* Nb5Si3 (P63/mcm), Pt substituting for Si, 16.7% Pt: GGA-PBEsol density of states within about 0.4 eV of the Fermi level 0.684 states/eV per atom
* Ru2Cl5Br (Amm2): r²SCAN+D3(BJ) density of states within about 0.4 eV of the Fermi level 0.695 states/eV per atom
* cubic TiAl3, Ir replacing Al (IrAl), sublattice concentration 1/24: LDA density of states within about 0.4 eV of the Fermi level 0.487 states/eV per atom
* zircon-type LuCrO4, neutral O vacancy (VO), supercell of 36 atoms: HSE density of states within about 0.4 eV of the Fermi level 0.018 states/eV per atom, net spin moment of the cell 8 μB, largest spin moment on one atom 2.144 μB
* Rh2CoAl4 (P4/mmm), neutral Co-on-Rh antisite (CoRh) (site 2 of 2), supercell of 28 atoms: WC density of states within about 0.4 eV of the Fermi level 0.480 states/eV per atom
* SiGe17C2 (Pm), dopants on mutually distant sites: r²SCAN+SOC density of states within about 0.4 eV of the Fermi level 0.068 states/eV per atom
* C15 YCo2: GGA-PBEsol density of states within about 0.4 eV of the Fermi level 1.209 states/eV per atom, spin polarisation near the Fermi level -54.43 %, largest spin moment on one atom 1.155 μB
* Ba2IrO6 (P6_3mc), neutral Ba vacancy (VBa) (site 1 of 2), supercell of 54 atoms: r²SCAN+SOC density of states within about 0.4 eV of the Fermi level 0.510 states/eV per atom
* La2TiIr4Ge3 (P-4m2): r²SCAN+D3(BJ) density of states within about 0.4 eV of the Fermi level 0.630 states/eV per atom
* Pt2In3 (P-3m1), Ag replacing Pt (AgPt), doped with 8.33% silver: HSE density of states within about 0.4 eV of the Fermi level 0.214 states/eV per atom
* AuAg3 (I4/mmm): HSE (remark: doubtful) density of states within about 0.4 eV of the Fermi level 0.233 states/eV per atom
* YMnGe (Pnma), neutral Ge vacancy (VGe), supercell of 24 atoms: GGA-PBEsol density of states within about 0.4 eV of the Fermi level 0.910 states/eV per atom, spin polarisation near the Fermi level -2.33 %, net spin moment of the cell 0.389 μB, largest spin moment on one atom 3.268 μB
* Sr2PtI (P21/m), neutral I vacancy, 32-atom cell: HSE03 density of states within about 0.4 eV of the Fermi level 0.388 states/eV per atom
* CoPtNi6 (P-6m2), neutral Pt-on-Ni antisite (site 1 of 2), 24-atom cell: r²SCAN density of states within about 0.4 eV of the Fermi level 1.224 states/eV per atom, spin polarisation near the Fermi level -74.38 %, net spin moment of the cell 20.11 μB, largest spin moment on one atom 2.108 μB
* NbCrN (P4/nmm), In replacing Cr (InCr), sublattice concentration 1/8: r²SCAN+rVV10 density of states within about 0.4 eV of the Fermi level 0.426 states/eV per atom
* gamma-TiAl (P4/mmm), Gd substituting for Ti, 1 in 16: GGA-PBEsol density of states within about 0.4 eV of the Fermi level 0.899 states/eV per atom, spin polarisation near the Fermi level -0.55 %, net spin moment of the cell 7.43 μB, largest spin moment on one atom 7.060 μB